Simulation summary

Within transition-state theory on r²SCAN+rVV10 (no better than guessing on published processes), the initial uptake of RuO4 after the inhibitor thiophene (100 Pa; a layer with a one-molecule gap in each cell wherever it stays) on bare Ru(0001) vs. methylated a-SiO₂ as a SiOCH model (2.8 nm⁻² Si-CH₃, 1.4 nm⁻² OH) (precursor supplied at 10 Pa) (remark: this method missed its lab check on sticking probabilities; first steps on ideal surfaces, not a film's selectivity; one patch of a glass that a learned potential made; the slab may have a lower form; this approach missed its lab check on selectivity; uptake on Ru(0001) may be too high; uptake on SiOCH may be too low) is found to have a log10 of the uptake rate on Ru(0001) over that on SiOCH (150 °C) of 13.2, a log10 of the uptake rate on Ru(0001) over that on SiOCH (250 °C) of 11.5 and a log10 of the uptake rate on Ru(0001) over that on SiOCH (350 °C) of 10.2.

The reaction O-H* + Hf(NMe2)4 → O-Hf(NMe2)3* + HNMe2 (Hf(NMe2)4 = tetrakis(dimethylamido)hafnium) at a full inhibitor layer of 1,3-dimethylimidazol-2-ylidene (bound by IMe + H* → C5H9N2*; 0.7 per nm²) on amorphous SiO₂ with 4.1×10¹⁴ OH/cm² (A = 1.45 nm², P = 10 Pa) was studied in transition-state theory on HSE06-D3(BJ)//r²SCAN+rVV10 (remark: not checked against measurements; from a constrained structure, not a true saddle; one patch of a glass that a learned potential made; the slab has a lower form; with estimated vibrations), where its Arrhenius activation energy of the reaction from the adsorbed state (250 °C) equals 0.65 eV, its log10 of the rate constant of the reaction from the adsorbed state in s⁻¹ (250 °C) equals 6.8, its log10 of the reverse rate constant in s⁻¹ (250 °C) equals -0.9 and its log10 of the reaction probability per collision (250 °C) equals -3.9.

Ti ad-cluster of 5 atoms on Ru(0001) (most stable configuration found, no reaction with the surface) was studied in RPBE (remark: the same calculation in r2SCAN+rVV10 missed its lab check), where its binding energy per atom against isolated adatoms (positive if bound) equals -0.12 eV, its energy to detach one atom as an isolated adatom equals -0.28 eV, its energy per atom relative to the bulk metal equals -0.67 eV, its binding energy per atom against free atoms (positive if bound) equals 5.48 eV and its energy to split into adsorbed clusters of 3 and 2 atoms equals -0.45 eV.

Within DFT-r2SCAN, a Ga atom (neighbours O at 1.83, 1.86 and 1.93 Å; H at 1.59 Å; nearest metal Ga at 3.12 Å; 1.59 Å from the defect) at an O vacancy holding one H (charge +1; as H on metal; the missing O was bonded to 2 In, 1 Ga and 1 Zn; nearest metals Ga at 1.8 Å, Zn at 2.2 Å, In at 2.6 Å, In at 2.8 Å and Ga at 3.3 Å) in a-InGaZnO₄ (cooling rate 270 K/ps) (remark: not checked against measurements; a learned potential made the glass; without the cell's charged background, about 0.2 eV higher per unit of positive charge; with the core hole its sign may differ) is found to have an initial-state Ga 1s binding-energy shift (relative to its element's mean in the defect-free film) of 0.37 eV and an initial-state Ga 1s binding-energy shift (relative to the same atom without the defect) of 0.21 eV.

Within DFT-r2SCAN, NiAl [Pm3̄m, No. 221] (uniaxial tension along [100] superimposed on a constant hydrostatic pressure of 4 GPa, other stress components relaxed, stress and strain relative to the hydrostatic state) (remark: past the first instability in r2SCAN) is found to have a transverse strain (perpendicular to the load and to [010], at 70% tensile strain) of -12.3 %.

A Cᵢ center in monoclinic HfO₂ [P2₁/c, No. 14] (total magnetization (μB): 0 for q = 0, 1 for q = -1, metastable minimum for q = 0) was studied in DFT-HSE06 (remark: one charge is never the lowest (negative U); such energies were too low in their lab check), where its vertical emission energy if radiative (electron capture at charge 0) equals 0.48 eV and its vertical photoionization energy (electron release from charge -1) equals 3.50 eV.

The removal of one surface atom as SiHF(g) on dimer-reconstructed Si(100)-(2×1) surface, each dimer atom capped by one H, after uptake of 0.8 HF nm⁻² (1.18 nm² slab cell) was studied in r²SCAN+rVV10 (remark: not checked against measurements; a rebuilt layer, which a real surface needn't reach; an upper bound), where its removal energy (at the easiest site found, with any ligands taken from the surface) equals 4.32 eV.

Within transition-state theory on HSE06-D3(BJ)//r²SCAN+rVV10, the reaction [C5H7O2]* + HfCp(OMe)3 → OMe* + [C5H7O2]Hf(C5H5)(OMe)2 (HfCp(OMe)3 = (cyclopentadienyl)trimethoxohafnium) at a full inhibitor layer of acetylacetone (enol) (bound by Hacac + NH2* → C5H7O2* + NH3; 3.4 per nm²) on amorphous Si₃N₄ with 4.3×10¹⁴ cm⁻² NH₂ and 4.3×10¹⁴ cm⁻² NH (A = 1.16 nm², P = 10 Pa) (remark: not checked against measurements; from a constrained structure, not a true saddle; its edge-sharing tetrahedra may be unusually reactive; one patch of a glass that a learned potential made; the slab has a lower form; with estimated vibrations) is found to have a Arrhenius activation energy of the reaction from the adsorbed state (250 °C) of 4.63 eV, a log10 of the rate constant of the reaction from the adsorbed state in s⁻¹ (250 °C) of -35.6 and a log10 of the reaction probability per collision (250 °C) of -46.6.

a 4-atom ruthenium nucleus on the surface of monolayer MoSe₂ (most stable 3D or vertical isomer) was studied in r²SCAN+rVV10, where its shortest Ru-Ru distance within the cluster equals 2.42 Å, its shortest distance to a surface Se atom equals 2.32 Å, its net Bader charge on the cluster equals 0.43 e, its net Hirshfeld spin moment on the cluster equals 1.5 μB and its adhesion energy against the free cluster frozen in this shape (positive if bound) equals 4.43 eV.

the gas-phase dissociative ionization e⁻ + SiMe(CF3) → SiMe⁺ + CF3 + 2 e⁻ was studied in PBE0-D3(BJ)//ωB97X-D3(BJ) (remark: not checked against measurements), where its thermochemical threshold energy at 0 K equals 10.04 eV.

The 12 Ga atoms in amorphous indium gallium zinc oxide with an atomic ratio of In:Ga:Zn = 2:1:3 (pristine, quenched model 2) was studied in DFT-r2SCAN (remark: such values missed their lab check; a learned potential made the glass), where its mean size of the quadrupole coupling C_Q of ⁷¹Ga (over all) equals 13.7 MHz, its mean size of the quadrupole coupling C_Q of ⁷¹Ga (over the 9 bonded to 4 O) equals 12.2 MHz and its mean size of the quadrupole coupling C_Q of ⁷¹Ga (over the 3 bonded to 5 O) equals 18.1 MHz.

the HfSi(111) surface [Pnma, No. 62] (outer planes as cut: Si/Hf/Si/Si at depths of 0.0/0.1/0.8/1.2 Å, axes: 6.9 × 3.8 × 5.2 Å) was studied in rev-vdW-DF2 (remark: not checked against measurements), where its work function equals 4.3 eV.

Within CCSD(T)//PBE0-D3(BJ), the gas-phase reaction SiF3(NMe2) → SiHF3 + MeN=CH2 (remark: not checked against measurements) is found to have a reaction enthalpy at 298 K of 164.2 kJ/mol.

Within DFT-r2SCAN, an In atom (with a share of the trapped electrons; neighbours O at 2.12, 2.13, 2.17, 2.23 and 2.28 Å; nearest metal Zn at 2.82 Å; 2.1 Å from the defect) at an O vacancy (charge 0; the missing O was bonded to 3 In and 1 Zn; nearest metals Zn at 1.9 Å, In at 2.1 Å, In at 2.2 Å, In at 2.7 Å and Zn at 3.3 Å) in amorphous In-Zn oxide (In:Zn = 1:1) (remark: not checked against measurements; a learned potential made the glass; the structure isn't a minimum in HSE06; it may ionize in a larger cell; with the core hole its sign may differ) is found to have an initial-state In 1s binding-energy shift (relative to its element's mean in the defect-free film) of 0.34 eV and an initial-state In 1s binding-energy shift (relative to the same atom without the defect) of 0.29 eV.

L12 TiIr₃ (geometry optimized at the r²SCAN level) was studied in r²SCAN + Boltzmann transport with a constant mean free path (remark: this method missed its lab check), where its apparent carrier density from the size of the mean Hall coefficient at 295 K equals 3.51 ×10²² cm⁻³ and its Hall mobility at 295 K per nm of mean free path equals 2.21 cm²/(V s).

SiCl₄ on GaN(101̄0) with full OH coverage of the top Ga atoms and full H coverage of the top N atoms (one per atom) (intact molecule, surface coverage 1.01 nm^-2) was studied in ωB97M-V//r²SCAN+rVV10 (remark: not checked against measurements; at best metastable, as a reacted form is lower in r2SCAN+rVV10), where its adsorption energy (negative if bound) equals -0.84 eV.

Within CCSD(T)//ωB97X-D3(BJ), the gas-phase ion-pair formation e⁻ + SnMe2(OH)2 → SnMe(OH)2⁺ + CH3⁻ + e⁻ (remark: not checked against measurements) is found to have a thermochemical threshold energy at 0 K of 10.11 eV.

Within scalar-relativistic LDA, an isolated neutral H–Xe atom pair (lowest electronic state found, classical scattering, repulsive part of the potential, vs. center-of-mass energy) (remark: not checked against measurements) is found to have a momentum-transfer cross section (at 100 eV) of 1.33 Å², a momentum-transfer cross section (at 300 eV) of 0.596 Å², a momentum-transfer cross section (at 1000 eV) of 0.216 Å² and a momentum-transfer cross section (at 3000 eV) of 0.0698 Å².

padmaite (BiPdSe) (geometry optimized at the r²SCAN level) was studied in DFT-PBEsol, where its product ρλ of resistivity and mean free path (constant mean free path) equals 25.1 ×10⁻¹⁶ Ω m².

Within LAK ΔSCF on r²SCAN geometries, a Ga atom (neighbours O at 1.84, 1.84 and 1.87 Å; H at 1.61 Å; nearest metal Zn at 3.19 Å; 1.61 Å from the defect) at an O vacancy holding two H (charge 0; as two H on metals; the missing O was bonded to 2 Ga and 1 Zn; nearest metals Zn at 1.9 Å, Ga at 1.9 Å, Ga at 2.1 Å, Ga at 3.0 Å and Ga at 3.1 Å) in amorphous In-Ga-Zn oxide (In:Ga:Zn = 1:1:4) (remark: not checked against measurements; a learned potential made the glass; includes a lasting rearrangement of the glass) is found to have a core-level Ga 2p binding-energy shift (relative to its element's mean in the defect-free film) of -0.15 eV.

Within HSE06 (relaxed in HSE06), amorphous indium zinc oxide (In:Zn = 2:1 in atomic ratio) with interstitial hydrogen (averaged over sites) (remark: a learned potential made the glass; not checked against measurements; the RPA puts such levels lower in energy; some of its traps are shallow in r2SCAN, and may ionise in a larger cell) is found to have a transition level below conduction band (+1/-1) of -0.97 eV, a transition level below conduction band (+1/-1, after any downhill hop at each charge) of -0.98 eV and a transition level below conduction band (+1/-1, counting only the hydride at -1) of -1.30 eV.

C₂H₂* → CHC* + H* on Rh(111) precovered with 4.0 CH₃C/nm² (slab cell with a surface area of 1.01 nm²) was studied in rev-vdW-DF2 (remark: this method missed its lab check on clean surfaces' barriers), where its activation barrier from the adsorbed reactant equals 0.99 eV, its reverse activation barrier from the separately adsorbed products equals 0.72 eV and its energy of the transition state less that on the clean surface, both relative to the gas equals 0.16 eV.

Mo_4 on one layer of hexagonal BN (h-BN) (energetically preferred flat adsorption geometry) was studied in r²SCAN+rVV10 (remark: the flat form isn't level), where its shortest Mo-Mo distance within the cluster equals 2.24 Å, its shortest distance to a surface N atom equals 2.25 Å, its net Bader charge on the cluster equals 0.54 e, its net Hirshfeld spin moment on the cluster equals 0.0 μB and its adhesion energy against the free cluster frozen in this shape (positive if bound) equals 1.37 eV.

Within ωB97M-V//ωB97X-D3(BJ), the gas-phase ion-pair formation e⁻ + SiF(NMe2)3 → SiF(NMe2)2⁺ + NMe2⁻ + e⁻ (remark: not checked against measurements) is found to have a thermochemical threshold energy at 0 K of 9.70 eV.